Computed values

orthorhombic SrAl2Te2Se2 (space group Cccm)
functional: r2SCAN+rVV10
bulk modulus: 31 GPa